Simulation summary

- HfZnGe (space group I4/mmm): r²SCAN ΔEf -0.46 eV per atom
- LiSr3RuO6 (space group R-3c, #167): r²SCAN net spin moment 0.00 μB per atom
- C6H14Cl6N2Pt (space group R-3m, #166): r²SCAN+rVV10 calculated band-gap energy 2.24 eV
- Ca2RhPd (space group P4/mmm, #123): r²SCAN Re εr at 633 nm wavelength -10, absorptive part ε2 of the complex permittivity for 633 nm light 11
- ErPd3S4 (space group Pm-3n, #223): r²SCAN modulus of rigidity 27.0 GPa, Young's modulus E 75.4 GPa, Poisson ratio 0.39, crystallographic density Dx 6.94 g/cm^3, hydrostatic bulk modulus 118 GPa, Ranganathan–Ostoja-Starzewski anisotropy index 0.79
- Co4Cu (space group I4/m, #87): r²SCAN resistivity × MFP, worst axis 8.21 ×10⁻¹⁶ Ω m², current spin polarisation P 65 %
- NiCu6Au12 (space group R-3, #148): r²SCAN shortest Cu–Au distance 2.69 Å, Au–Au nearest-neighbor distance 2.74 Å, shortest Ni–Au distance 2.81 Å
- CdZnSeS (space group P3m1, #156): r²SCAN shifted to the HSE06 gap real part of the refractive index at 589 nm with the electric field perpendicular to c 2.51, refractive index along the c axis at 589 nm 2.66
- Pd4Pt4Au (space group I4/mmm): r²SCAN resistivity × MFP, worst axis 6.73 ×10⁻¹⁶ Ω m², current spin polarisation P 7 %
- Ba2CuZn3Sn4 (space group P-4m2, #115): r²SCAN CIELAB lightness 77, CIELAB a* -1, CIE 1976 b* coordinate -4, CIELAB chroma C* 4
- Y2NbIr3 (space group P63/mmc): r²SCAN mean atoms-in-molecules (AIM) basin volume for Y 14.4 Å^3, mean atoms-in-molecules (AIM) basin volume for Nb 14.8 Å^3, mean atoms-in-molecules (AIM) basin volume for Ir 23.0 Å^3
- CaBiMn2O6 (space group Pmn21): r²SCAN+U magnitude of the Bi quadrupole coupling constant 130 MHz, highest Bi NQR frequency 21.7 MHz, electric field gradient Vzz at Mn 0.38 ×10²¹ V/m², quadrupole asymmetry parameter for manganese 0.62, magnitude of the Mn quadrupole coupling constant 3.06 MHz, highest Mn NQR frequency 0.863 MHz